First-principles data

the aqueous cleavage of the Ti-N bond of Ti(OOH)(OH)2-NHTi(OH)3 (a cluster model of titanium nitride in peroxide) by F⁻, 3 further explicit waters, etchant at 1 mol/L, a path on which the metal first binds the new group / LC-ωPBE-D3(BJ)/SMD//B3LYP-D4 (remark: this method missed its lab check; the change with temperature is unreliable; the metal has fewer neighbors than in many solids, so may react far more easily than its film; the metal may hold too few waters; ωB97M-V's barriers on metals are below measured ones; forms with a further bridge, which can be much lower, were left out) / lg(k/s⁻¹) per bond from Eyring theory at 80 °C and c(etchant) = 1 mol/L: 5.3
the aqueous cleavage of the Si-N bond of SiF3-NHSiH3 (a cluster model of silicon nitride) by acetic acid, 3 further explicit waters, etchant at 1 mol/L, associative path / PBE0-D3(BJ)/SMD//B3LYP-D4 (remark: this method missed its lab check; the change with temperature is unreliable; ωB97M-V's Si-N barriers are far below those from measured etch rates) / lg(k/s⁻¹) per bond from Eyring theory at 80 °C and c(etchant) = 1 mol/L: 6.5
the aqueous cleavage of the Si-O bond of SiF3-OSi(OH)2F (a cluster model of SiO2) by acid hydrolysis with H3O⁺, 3 further explicit waters, etchant at 1 mol/L, associative path / ωB97M-V/C-PCM//B3LYP-D4 (remark: this method missed its lab check; the change with temperature is unreliable; probably too high, as the hydronium must stay beside the bond) / lg(k/s⁻¹) per bond from Eyring theory at 80 °C and c(etchant) = 1 mol/L: -2.2 / lg(k/s⁻¹) per bond from Eyring theory at 160 °C and c(etchant) = 1 mol/L: -1.6
the aqueous cleavage of the Nb-N bond of NbO(OH)2-NHNbO(OH)2 (a cluster model of the oxidised surface of a nitride of Nb) by HF2⁻, 3 further explicit waters, etchant at 1 mol/L, a path on which the metal first binds the new group / LC-ωPBE-D3(BJ)/SMD//B3LYP-D4 (remark: this method missed its lab check; the change with temperature is unreliable; the metal has fewer neighbors than in many solids, so may react far more easily than its film; the metal may hold too few waters; ωB97M-V's barriers on metals are below measured ones; forms with a further bridge, which can be much lower, were left out) / lg(k/s⁻¹) per bond from Eyring theory at 80 °C and c(etchant) = 1 mol/L: 7.1
the aqueous cleavage of the Si-F bond of Si(OH)3-F by OH⁻, 3 further explicit waters, etchant at 1 mol/L, associative path / ωB97M-V/C-PCM//B3LYP-D4 (remark: this method missed its lab check; the change with temperature is unreliable) / lg(k/s⁻¹) per bond from Eyring theory at 80 °C and c(etchant) = 1 mol/L: 5.6
aqueous-phase oxidation of Ge(SiH3)(OH)2-SiH3 (a model cluster for SiGe) with H2O2 at the Ge-Si bond, 2 additional explicit water molecules, 1 M etchant, stepwise oxidation / ωB97M-V/C-PCM//B3LYP-D4 (remark: this method missed its lab check; the change with temperature is unreliable; ωB97M-V's barriers for Ge and SiGe are far above those from measured etch rates) / lg(k/s⁻¹) per bond from Eyring theory at 80 °C and c(etchant) = 1 mol/L: -1.5
H3O⁺-promoted hydrolysis of the B-F bond of [B(OH)2F-F]⁻ in water, 3 additional explicit water molecules, 1 M etchant, dissociative pathway / DLPNO-CCSD(T)/CBS//B3LYP-D4 plus ωB97M-V/SMD solvation (remark: this method missed its lab check; the change with temperature is unreliable) / lg(k/s⁻¹) per bond from Eyring theory at 80 °C and c(etchant) = 1 mol/L: 3.9 / lg(k/s⁻¹) per bond from Eyring theory at 160 °C and c(etchant) = 1 mol/L: 3.8
the aqueous cleavage of the Si-O bond of Si(OH)2F-OSiH3 (a cluster model of SiO2) by HF, no further explicit waters, etchant at 1 mol/L, associative path / PBE0-D3(BJ)/SMD//B3LYP-D4 (remark: this method missed its lab check; the change with temperature is unreliable) / lg(k/s⁻¹) per bond from Eyring theory at 80 °C and c(etchant) = 1 mol/L: -1.9
aqueous cleavage of the Si-Si bond of SiH2(OH)-SiH2PH2 (a cluster model of phosphorus-doped silicon) by water, direct pathway with no adduct intermediate, in pure water, 3 extra water molecules treated explicitly / DLPNO-CCSD(T)/CBS//B3LYP-D4 plus ωB97M-V/SMD solvation (remark: this method missed its lab check; the change with temperature is unreliable) / log10 of the reaction rate per bond in 1/s from the Eyring equation for pure water at 80 °C: -5.4 / log10 of the reaction rate per bond in 1/s from the Eyring equation for pure water at 160 °C: -3.5
the aqueous cleavage of the In-N bond of In(OH)F(H2O)-NHIn(OH)2(H2O) (a cluster model of InN) by F⁻, 3 further explicit waters, etchant at 1 mol/L, a path on which the metal first binds the new group / PBE0-D3(BJ)/SMD//B3LYP-D4 (remark: this method missed its lab check; the change with temperature is unreliable; the metal has fewer neighbors than in many solids, so may react far more easily than its film; the metal may hold too few waters; ωB97M-V's barriers on metals are below measured ones; forms with a further bridge, which can be much lower, were left out) / lg(k/s⁻¹) per bond from Eyring theory at 80 °C and c(etchant) = 1 mol/L: 3.6
aqueous-phase scission of the silicon–germanium bond in SiH(SiH3)2-GeH3 (a molecular model for SiGe) by the F⁻ ion, extra explicit waters: 3, etchant: 1 M, mechanism: associative / r²SCAN-D4/SMD//B3LYP-D4 (remark: this method missed its lab check; the change with temperature is unreliable; ωB97M-V's barriers for Ge and SiGe are far above those from measured etch rates) / lg(k/s⁻¹) per bond from Eyring theory at 80 °C and c(etchant) = 1 mol/L: -3.3
neutral aqueous hydrolysis of Si(OH)3–OSiH3 (a cluster mimicking SiO2) at the Si–O bond, no further explicit waters, etchant at 1 mol/L, associative path / r²SCAN-D4/SMD//B3LYP-D4 (remark: this method missed its lab check; the change with temperature is unreliable) / log10 of the reaction rate per bond in 1/s from the Eyring equation for pure water at 80 °C: -7.8 / log10 of the reaction rate per bond in 1/s from the Eyring equation for pure water at 160 °C: -5.0
aqueous cleavage of the P-O bond of [P(O)(OH)2-OP(O)2(OH)]⁻ by water, direct pathway with no adduct intermediate, in pure water, 3 extra water molecules treated explicitly / LC-ωPBE-D3(BJ)/SMD//B3LYP-D4 (remark: this method missed its lab check; the change with temperature is unreliable) / log10 of the reaction rate per bond in 1/s from the Eyring equation for pure water at 80 °C: -6.1 / log10 of the reaction rate per bond in 1/s from the Eyring equation for pure water at 160 °C: -2.9
aqueous-phase Si–O bond scission in the SiO2 cluster model Si(OH)F2-OSiH3 by HO2⁻ without O–O cleavage in the anion, extra explicit waters: 3, etchant: 1 M, mechanism: associative / ωB97M-V/C-PCM//B3LYP-D4 (remark: this method missed its lab check; the change with temperature is unreliable) / lg(k/s⁻¹) per bond from Eyring theory at 80 °C and c(etchant) = 1 mol/L: 0.6
the aqueous cleavage of the Zn-O bond of Zn(OH)(H2O)2-OGa(OH)2(H2O) (a cluster model of an oxide of In, Ga, Zn or Sn, such as IGZO or ITO) by F⁻, 3 further explicit waters, etchant at 1 mol/L, a path on which the metal first binds the new group / ωB97M-V/C-PCM//B3LYP-D4 (remark: this method missed its lab check; the change with temperature is unreliable; the metal has fewer neighbors than in many solids, so may react far more easily than its film; the metal may hold too few waters; ωB97M-V's barriers on metals are below measured ones; forms with a further bridge, which can be much lower, were left out) / lg(k/s⁻¹) per bond from Eyring theory at 80 °C and c(etchant) = 1 mol/L: 8.7
aqueous oxidation of the Si-Si bond of Si(SiH3)(PH2)(OH)-SiH3 (a cluster model of silicon with phosphorus) by H2O2, 3 additional explicit water molecules, 1 M etchant, stepwise oxidation / LC-ωPBE-D3(BJ)/SMD//B3LYP-D4 (remark: this method missed its lab check; the change with temperature is unreliable) / lg(k/s⁻¹) per bond from Eyring theory at 80 °C and c(etchant) = 1 mol/L: -5.5
aqueous cleavage of the Ga-O bond of Ga(OH)2(H2O)-OZn(OH)(H2O)2 (a cluster model of an oxide of In, Ga, Zn or Sn, such as IGZO or ITO) by HF with H3O⁺, route starting with metal binding of the new group, in 1 M pre-associated etchant with 3 extra explicit solvent waters / LC-ωPBE-D3(BJ)/SMD//B3LYP-D4 (remark: this method missed its lab check; the change with temperature is unreliable; the metal has fewer neighbors than in many solids, so may react far more easily than its film; the metal may hold too few waters; ωB97M-V's barriers on metals are below measured ones; forms with a further bridge, which can be much lower, were left out) / log10(k_Eyring/s⁻¹) per bond at 80 °C with 1 mol/L pre-associated etchant: 3.5
the aqueous cleavage of the Si-Si bond of SiH(SiH3)2-SiH3 (a cluster model of silicon) by water (helped by NH3), 3 further explicit waters, etchant at 1 mol/L, associative path / r²SCAN-D4/SMD//B3LYP-D4 (remark: this method missed its lab check; the change with temperature is unreliable) / lg(k/s⁻¹) per bond from Eyring theory at 80 °C and c(etchant) = 1 mol/L: -3.3
Si–Si scission by aqueous NH4⁺/HF2⁻ in SiH(SiH3)2-SiH3 (Si cluster model), extra explicit H2O: 3, etchant: 1 mol/L, preassociated, mechanism: associative / ωB97M-V/C-PCM//B3LYP-D4 (remark: this method missed its lab check; the change with temperature is unreliable) / log10(k_Eyring/s⁻¹) per bond at 80 °C with 1 mol/L pre-associated etchant: -8.1
aqueous cleavage of the Si-O bond of Si(OSiH3)2(SiH3)-OSiH3 (a cluster model of silicon's native oxide) by HF2⁻, extra explicit waters: 3, etchant: 1 M, mechanism: associative / r²SCAN-D4/SMD//B3LYP-D4 (remark: this method missed its lab check; the change with temperature is unreliable) / lg(k/s⁻¹) per bond from Eyring theory at 80 °C and c(etchant) = 1 mol/L: 3.5
H3O⁺-assisted cleavage of the Si–O bond by HF in water for the SiF3-OSi(OH)3 cluster model of SiO2, extra explicit H2O: 3, etchant: 1 mol/L, preassociated, mechanism: associative / PBE0-D3(BJ)/SMD//B3LYP-D4 (remark: this method missed its lab check; the change with temperature is unreliable) / log10(k_Eyring/s⁻¹) per bond at 80 °C with 1 mol/L pre-associated etchant: 4.1
wet-etch reaction in which aqueous HF2⁻ breaks the Si-Si bond of silicon modeled as a Si(SiH3)2(OH)-SiH3 cluster, extra explicit waters: 3, etchant: 1 M, mechanism: associative / DLPNO-CCSD(T)/CBS//B3LYP-D4 plus ωB97M-V/SMD solvation (remark: this method missed its lab check; the change with temperature is unreliable; rough, as its top isn't a saddle) / lg(k/s⁻¹) per bond from Eyring theory at 80 °C and c(etchant) = 1 mol/L: -1.3
cleavage of the Si–O bond of the borosilicate glass model cluster Si(OH)3-OB(OH)3⁻ by aqueous HF, extra explicit waters: 3, etchant: 1 M, mechanism: associative / ωB97M-V/C-PCM//B3LYP-D4 (remark: this method missed its lab check; the change with temperature is unreliable) / lg(k/s⁻¹) per bond from Eyring theory at 80 °C and c(etchant) = 1 mol/L: 1.8
scission of the Si-N bond of Si(OH)3-NH2 (a Si3N4 model cluster) by OH⁻ in aqueous solution, 1 further explicit water, etchant at 1 mol/L, associative path / PBE0-D3(BJ)/SMD//B3LYP-D4 (remark: this method missed its lab check; the change with temperature is unreliable; with so few waters the separated reactants lie too high, so the etchant seems too reactive; ωB97M-V's Si-N barriers are far below those from measured etch rates) / lg(k/s⁻¹) per bond from Eyring theory at 80 °C and c(etchant) = 1 mol/L: 4.9